Calculated properties

With r2SCAN+rVV10, we obtain for La8AsP3S4 [R-3m, #166] an average Bader charge of La of 1.65 e, an average Bader charge of As of -1.75 e, an average Bader charge of P of -1.83 e and an average Bader charge of S of -1.49 e.
With r2SCAN, we obtain for GaCo2Sm6 [Immm, #71] an average Bader charge of Sm of 0.86 e, an average Bader charge of Co of -1.62 e and an average Bader charge of Ga of -1.89 e.
Calculations on Be2TeSe [P-4m2, #115] with r2SCAN yield an average Bader charge of Be of 1.60 e, an average Bader charge of Te of -1.55 e and an average Bader charge of Se of -1.64 e.
With r2SCAN, we obtain for RhCa2SrBa [P4/mmm, #123] an average Bader charge of Ba of 0.79 e, an average Bader charge of Sr of 0.09 e, an average Bader charge of Ca of 0.99 e and an average Bader charge of Rh of -2.86 e.
With r2SCAN+rVV10, we obtain for Na2SO4·8H2O [P-1, #2] an average Bader charge of Na of 0.89 e, an average Bader charge of H of 0.63 e, an average Bader charge of S of 4.06 e and an average Bader charge of O of -1.32 e.
Calculations on CaRhIn5 [P4/mmm] with r2SCAN yield an average Bader charge of Ca of 1.28 e, an average Bader charge of Rh of -1.00 e and an average Bader charge of In of -0.06 e.
Calculations on Ru2CeP2 [I4/mmm, #139] with r2SCAN yield an average Bader charge of Ce of 1.54 e, an average Bader charge of Ru of -0.24 e and an average Bader charge of P of -0.53 e.
Calculations on Hf3Ru2Zn [P4/mmm] with r2SCAN yield an average Bader charge of Hf of 1.46 e, an average Bader charge of Ru of -1.66 e and an average Bader charge of Zn of -1.06 e.
With r2SCAN, we obtain for GaAu6Cr [Fmmm, #69] an average Bader charge of Cr of 1.02 e, an average Bader charge of Au of -0.29 e and an average Bader charge of Ga of 0.70 e.
Calculations on RbCsC2 [Pnma, #62] with r2SCAN yield an average Bader charge of Cs of 0.80 e, an average Bader charge of Rb of 0.80 e and an average Bader charge of C of -0.80 e.
Calculations on Sn3Zn4AgSr2 [P-4m2, #115] with r2SCAN yield an average Bader charge of Sr of 1.39 e, an average Bader charge of Ag of -0.49 e, an average Bader charge of Zn of -0.11 e and an average Bader charge of Sn of -0.62 e.
Calculations on InMgLiF6 [P4_2nm, #102] with r2SCAN yield an average Bader charge of Li of 0.93 e, an average Bader charge of Mg of 1.80 e, an average Bader charge of In of 2.21 e and an average Bader charge of F of -0.82 e.